First-principles data

Within DFT-HSE06, a sheet of B2PN (-0.8% uniaxial strain along a shortest lattice vector) is found to have a calculated energy gap of 2.65 eV. Within WC, InCu3O2 in P2 (+1.2% uniaxial strain along [100]) is found to have a calculated energy gap of 0.00 eV. Within rev-vdW-DF2, WMoS3Te in P3m1, #156 is found to have a calculated energy gap of 0.57 eV. Within DFT-PBE, Sr2AlNbO6 in P4/mmm is found to have a calculated energy gap of 0.57 eV. YGaAl2N4 in P-42m, #111 (+0.5% uniaxial strain along [001]) was studied in LAK, where its calculated energy gap equals 2.68 eV. SnHf3O8 in Cmmm, #65 was studied in GLLB-SC, where its calculated energy gap equals 5.38 eV. Within DFT (LDA), Sc6GaC2Bi in P4/mmm, #123 (+3% uniaxial strain along [001]) is found to have a calculated energy gap of 0.00 eV. Ta2NbWO8 in C2/m, #12 (+2.4% biaxial strain in the (001) plane, other dimensions held) was studied in AM05, where its calculated energy gap equals 0.00 eV.